Computed values

orthorhombic barium indium oxide, +2% biaxial strain in the (001) plane, other dimensions held | r2SCAN | avg. NN distance rNN: 2.242 angstrom | shortest In–neighbor distance in the first coordination shell: 2.067 angstrom | d_max from In to its first coordination shell: 2.377 angstrom